Computed values

[DFT-HSE06] Ca4KSb3 (#123): E_f = -0.90 eV per atom
[DFT-PBEsol] MgCuAs (P63/mmc) (remark: without LO-TO splitting): highest-frequency Γ mode without LO–TO splitting = 275 cm⁻¹
[DFT-r2SCAN] HgAlGaSe2 (C2/m): bulk elastic modulus = 20 GPa
[PBEsol+D3(BJ)] LaLi2AgP2 (#164), -3% uniaxial strain along [0001] (remark: doubtful: the gap is so narrow that the bands may be crossed or inverted): calculated band gap = 0.07 eV